First-principles data

asymmetric 61.9° grain boundary (1 -5 5)/(-7 -1 1) (Σ17) in fluorite AuAl2 by LAK + Landauer transport (remark: the same calculation in r2SCAN missed its lab check on pure metals' clean boundaries) => resistance-area product 1.30 fΩ m², mean electron reflection probability for incidence from the (1 -5 5) grain 48.5 %, mean electron reflection probability for incidence from the (-7 -1 1) grain 49.2 %, area-normalized Landauer conductance 0.3748 ×10¹⁵ S/m²
cyclo-C(CC)CHCHC(CH₂)CHCH_ads at the Ru(0001) surface by rev-vdW-DF2 => sum of net atomic Bader charges over the adsorbate -1.20 e, adsorption-induced work function shift Δφ for a surface area of 1.02 nm² per adsorbate -0.94 eV, ω_max of the adsorbate (harmonic) 3065 cm-1
amorphous HfO₂ with 5.0 oxygen atoms per nm² of its clean surface exchanged for bromine at 2 Br per O, periodic surface cell, 1.20 nm² in area by HSE06//r2SCAN+rVV10 (remark: a rebuilt layer, which a real surface needn't reach; one patch of a glass that a learned potential made) => HOMO level of the slab's upper half relative to vacuum -7.84 eV, E_LUMO − E_vac for the upper half of the slab -3.81 eV
SiCl₂I₂ adsorption on Ru/Si-terminated CsCl-type RuSi(110) by detailed balance with unit sticking on r2SCAN+rVV10//rev-vdW-DF2 (remark: the same calculation in rev-vdW-DF2 missed its lab check on binding energies; some starts fell apart, so it may be short-lived) => log10 k_des(200 °C) in s⁻¹ 5.4, log10 k_des(300 °C) in s⁻¹ 7.4, log10 k_des(400 °C) in s⁻¹ 8.8
Ta (Im-3m), relaxed [111] tensile loading at a fixed hydrostatic pressure of 8 GPa, with the pressurized crystal as the stress and strain reference by RPBE (remark: not checked against measurements; in r2SCAN an instability sets in before the peak) => ideal tensile strength (ITS, first local maximum in true stress) 31.6 GPa, critical engineering strain εc at peak tensile stress 35 %
Ta(NtBu)(NEt2)3 adsorbed on bare α-Al2O3(0001), associative (non-dissociative) adsorption at 0.73 nm⁻² by r2SCAN+rVV10 (remark: not checked against measurements; partly dissociated, with a bond stretched by over 18%) => E_slab+ads − E_slab − E_ads,free -3.99 eV
gaseous GaCl2(OCH2CF3), name: dichloro(2,2,2-trifluoroethoxo)gallium by ωB97M-V//ωB97X-D3(BJ) => O 2p AO contribution to the ionized MO (vertical ionization) 73 %, H 1s AO contribution to the ionized MO (vertical ionization) 8 %, Cl 3p AO contribution to the ionized MO (vertical ionization) 7 %, C 2p AO contribution to the ionized MO (vertical ionization) 6 %, root-mean-square radius of the orbital emptied on vertical ionisation 1.5 Å
gas-phase dissociative ionization e⁻ + AlCl3(thf) → AlCl3⁺ + THF + 2 e⁻, thf: tetrahydrofuran by PBE0-D3(BJ)//ωB97X-D3(BJ) (remark: not checked against measurements) => thermochemical onset at 0 K 12.75 eV
non-crystalline In–Ga–Zn oxide with [In]:[Ga]:[Zn] = 5:1:6, O atom (neighbours Zn at 1.95 Å (which has 4 O), Zn at 1.97 Å (4 O), Zn at 1.99 Å (4 O), Ga at 2.10 Å (4 O); 2.45 Å from the defect) at interstitial H (charge -1; as H on metal; nearest metals Ga at 1.6 Å, Ga at 2.4 Å, Zn at 2.4 Å, Zn at 2.9 Å and In at 3.2 Å) by DFT (r2SCAN) (remark: not checked against measurements; a learned potential made the glass; usually not the lowest form at this charge; without the cell's charged background, about 0.2 eV higher per unit of positive charge; with the core hole its sign may differ) => initial-state ΔBE(O 1s) vs. the O mean in the defect-free film 0.08 eV, initial-state ΔBE(O 1s) vs. the same atom without the defect -0.70 eV
bare W(110), tetrakis(dimethylamido)hafnium adsorbed on a full inhibitor layer of butyl(dimethylamino)dimethylsilane (bound by SiMe2(nBu)(NMe2) → SiC8H20N* + ½ H2; 2.0 per nm²), 1.48 nm² cell, gas at 10 Pa by transition-state theory on r2SCAN+rVV10 (remark: not checked against measurements; with estimated vibrations) => log10(equilibrium coverage) of the molecularly adsorbed species at 250 °C, as a fraction of sites and with reactions neglected -7.3
non-crystalline In–Ga–Zn oxide with [In]:[Ga]:[Zn] = 4:2:3, Zn atom (bonded to 4 O; 2.98 Å from the defect) at interstitial H (charge -1; as H on metal; nearest metals In at 1.8 Å, Ga at 2.3 Å, Ga at 2.7 Å, Zn at 2.8 Å and Zn at 3.0 Å) by DFT (r2SCAN) (remark: such values missed their lab check; a learned potential made the glass; usually not the lowest form at this charge) => ⁶⁷Zn NMR quadrupolar coupling parameter C_Q 28.0 MHz, EFG tensor asymmetry 0.27
O vacancy in the vicinity of the a-InGaZnO₄/a-Al₂O₃ interface, distance from interface 2 into the amorphous InGaZnO₄: 6.6 Å by DFT (r2SCAN) (remark: one site in one model; a metastable level in HSE06; the glass itself may hold the carrier; includes a wider rearrangement of the stack; the same calculation in HSE06 missed its lab check) => (+1/0) charge transition level above the a-InGaZnO₄ VBM 1.40 eV
gaseous LaF⁺, doublet, cation of: lanthanum monofluoride by ωB97X-D3(BJ) => La–F interatomic distance 2.055 Å
Si(OH)F₂-OSiH₃ + 2 HF reaction (aqueous, Si-O cleavage, SiO₂ cluster model), reactants plus 3 explicit H2O, preformed etchant complex conc. 1 M, associative mechanism by DLPNO-CCSD(T)/CBS//B3LYP-D4 plus ωB97M-V/SMD solvation (remark: this method missed its lab check; in ωB97M-V/SMD it lies below a neighboring minimum, so is no barrier from that side) => relative free energy of TS3 (4 H transfers, 25 °C, isolated reactants = 0) 36.1 kJ/mol, TS5 Gibbs free energy w.r.t. reactants at infinite separation (H transfer, 25 °C) 6.6 kJ/mol
gas-phase dissociative electron attachment e⁻ + Ir(acac)(C2H4) → Ir(C2H4)⁻ + acac, acac: acetylacetonato by PBE0-D3(BJ)//ωB97X-D3(BJ) (remark: not checked against measurements; a ground state's spin is unsure) => thermochemical onset at 0 K 3.05 eV
one C atom on free-standing graphene with a six-atom hole (one ring) whose 6 rim atoms are replaced by N by HSE06-D3(BJ) on r2SCAN+rVV10 geometries (remark: barely checked against measurements) => adsorption energy E_ads at the most favourable site (referenced to the free atom, positive means bound) 4.03 eV
the reaction CoI2* → CoI* + I* on Si-terminated CoSi2(111) by rev-vdW-DF2 (remark: this method missed its lab check) => activation barrier relative to the adsorbed reactant 0.37 eV
antiparallel bilayer of MoSi2N4 sliding from AbBcBbA BaAcAaB to AbBcBbA CbBaBbC stacking, stacking sequence read from the bottom up, capital letters denote anions by rev-vdW-DF2 (remark: not checked against measurements) => unit-cell parameter frozen at the single-layer value 2.903 Å
the aqueous cleavage of the Si-Ge bond of SiH(OH)2-GeH3 (a cluster model of SiGe) by F⁻, 3 further explicit waters, etchant at 1 mol/L, associative path by LC-ωPBE-D3(BJ)/SMD//B3LYP-D4 (remark: this method missed its lab check; ωB97M-V's barriers for Ge and SiGe are far above those from measured etch rates) => ΔG‡ at 25 °C (maximum rise in G from the reactants or any prior minimum) 51.0 kJ/mol, common logarithm of the transition-state theory (TST) rate per bond per second in 1 molar etchant at 25 °C 3.9
clean (111) surface of copper, reaction Hf(OtBu)4 → Hf(OtBu)3* + OtBu* (Hf(OtBu)4 = tetrakis(tert-butoxo)hafnium) at a full inhibitor layer of ethanol (bound by EtOH → C2H5O* + ½ H2; 4.7 per nm²), 1.48 nm² of surface per supercell by r2SCAN+rVV10 (remark: not checked against measurements; the inhibitors move aside, over an unknown barrier) => transition-state level, with the zero of energy at the separated reactants 2.30 eV, activation barrier from the adsorbed state 3.22 eV, transition-state destabilization by the inhibitor (positive if raised), inhibited minus uninhibited surface at their respective best sites 3.33 eV, adsorbed-product state energy with respect to the isolated reactants 1.97 eV
otherwise H-covered Si(001)-2×1, with its top three layers of Ge, reaction Cl* + H* → HCl(g) (recombinative desorption) at the two atoms of one dimer (Ge-Cl and Ge-H), slab model with a 2.36 nm² lateral cell by r2SCAN+rVV10 (remark: not checked against measurements) => reaction energy to the separated products 2.10 eV, ΔE(ads. products), pre-desorption reaction energy 1.79 eV, E_des (product) 0.32 eV
Pd₂Si (P-62m), randomly placed Pd vacancies, 3.2 defects per 100 lattice sites, i.e. 5% of the Pd sublattice by DFT (PBEsol) => minimum Si–Si nearest-neighbor distance 2.93 Å, smallest separation between any silicon atom and its nearest palladium neighbour 2.32 Å, minimum Pd–Pd nearest-neighbor distance 2.74 Å
gas-phase reaction TiEt(OMe)3 → TiEt(OMe)2 + OMe by PBE0-D3(BJ) => Ti-O bond distance to the departing ligand in the reactant complex 1.782 Å, total Mayer-Wiberg bond order to the leaving ligand 0.99, relaxed force constant of the bond that breaks 364 N/m, Q_Bader(L), L = leaving ligand, reactant geometry -0.58 e, unrelaxed electronic dissociation energy 468 kJ/mol
SiBr2 adsorbed on Si-terminated tetragonal WSi2(112) by r2SCAN+rVV10//rev-vdW-DF2 (remark: the same calculation in rev-vdW-DF2 missed its lab check on binding energies) => harmonic Gibbs free energy of adsorption at 10 Pa and 200 °C -1.32 eV, harmonic Gibbs free energy of adsorption at 10 Pa and 300 °C -1.06 eV, harmonic Gibbs free energy of adsorption at 10 Pa and 400 °C -0.79 eV
the aqueous cleavage of the Ga-N bond of Ga(OH)2(H2O)-NHGa(OH)2(H2O) (a cluster model of GaN) by NH3, 3 further explicit waters, etchant at 1 mol/L, a path on which the metal first binds the new group by PBE0-D3(BJ)/SMD//B3LYP-D4 (remark: this method missed its lab check; the change with temperature is unreliable; the metal has fewer neighbors than in many solids, so may react far more easily than its film; the metal may hold too few waters; ωB97M-V's barriers on metals are below measured ones; forms with a further bridge, which can be much lower, were left out) => common logarithm of the transition-state theory (TST) rate per bond per second in 1 molar etchant at 80 °C 3.5
clean amorphous InGaZnO₄ surface, Mg atom (bonded to 2 C, and to 2 O of the surface) of intact adsorbed MgCp2, at a coverage of 0.86/nm² by r2SCAN ΔSCF on r2SCAN+rVV10 geometries (remark: not checked against measurements; one small patch, and a learned potential made the glass; partly dissociated, with a bond stretched by over 18%; at best metastable, as a reacted form is lower) => core-level Mg 2p3/2 binding-energy shift (relative to Mg bonded to 10 C in gaseous MgCp2) -0.46 eV, initial-state part of the Mg 2p3/2 shift (relative to Mg bonded to 10 C in gaseous MgCp2) 0.72 eV, final-state (screening) part of the Mg 2p3/2 shift (relative to Mg bonded to 10 C in gaseous MgCp2) -1.18 eV
HBr-adsorbed AlN(10-10) (surface density 2.2 HBr nm⁻², no preadsorbed species), periodic surface cell, 0.93 nm² in area by r2SCAN+rVV10 (remark: from a provisional projection) => average Br–Al ICOHP of added Br bonded to 1 Al -6.52 eV, mean Br-Al bond order (ICOBI) for added Br bonded to 1 Al 0.84
interstitial hydrogen in an amorphous SiO₂ stack between TiN(001) electrodes, enriched by 1.7 O per nm², interface 1, 8.0 Å from the electrode's outermost plane, within the amorphous SiO₂, 8.6×10¹³ per cm² by hybrid DFT (HSE06) (remark: one site in one model; a lone defect's would differ; only one void was searched; not checked against measurements) => formation energy at the Fermi energy of the electrode, using the H₂ molecule as the chemical potential reference 1.71 eV
freestanding (001)-oriented Hf₀.₅Zr₀.₅O₂ thin film 12 cation layers thick, cut from the ferroelectric orthorhombic Pca2_1 phase, polarization along c, alternating Hf and Zr planes, 1 F⁻ adsorbed on the positive surface and as many O replaced by F on the negative surface per 26 Å² cell by r2SCAN+rVV10 (remark: not checked against measurements) => avg. cation Bader charge, cation layer no. 1 from positive polar face 2.64 e, avg. cation Bader charge, cation layer no. 2 from positive polar face 2.67 e, avg. cation Bader charge, cation layer no. 3 from positive polar face 2.67 e, avg. cation Bader charge, cation layer no. 4 from positive polar face 2.67 e, avg. cation Bader charge, cation layer no. 5 from positive polar face 2.67 e, avg. cation Bader charge, cation layer no. 6 from positive polar face 2.67 e
isolated Cu⁰–Kr⁰ atom pair, lowest state found, V(r)/(Z_1Z_2e²/4πε_0r) by scalar-relativistic r2SCAN (remark: not checked against measurements) => screening function at an interatomic distance of 2 Å 0.000133, screening function at an interatomic distance of 2.2 Å 5.03e-05, screening function at an interatomic distance of 2.4 Å 1.65e-05, screening function at an interatomic distance of 2.6 Å 3.11e-06
amorphous InZnO_x (In/Zn = 1/1), O atom (neighbours Zn at 1.96 Å (which has 4 O), Zn at 2.03 Å (4 O), In at 2.05 Å (5 O), In at 2.42 Å (3 O); 3.21 Å from the defect) at an O vacancy holding one H (charge -1; as H on metal; the missing O was bonded to 1 In and 3 Zn; nearest metals Zn at 1.8 Å, Zn at 2.1 Å, In at 2.2 Å, Zn at 2.4 Å and Zn at 3.3 Å) by LAK on r2SCAN geometries (remark: such values missed their lab check; a learned potential made the glass; it may ionize in a larger cell; metals trap two of the electrons, and in HSE06 such forms are almost never as stable as charge +1; the sign means little, as η is near 1) => ¹⁷O C_Q 2.40 MHz, EFG tensor asymmetry 0.91
Si-Si bond cleavage by aqueous HF₂⁻ in the Si(OSiH₃)(SiH₃)₂-SiH₃ cluster model of silicon beneath its native oxide, extra explicit waters: 3, etchant: 1 M, mechanism: direct (no adduct), path: alternative to the lowest found by r2SCAN-D4/SMD//B3LYP-D4 (remark: this method missed its lab check) => ΔG‡ at 25 °C (maximum rise in G from the reactants or any prior minimum) 105.8 kJ/mol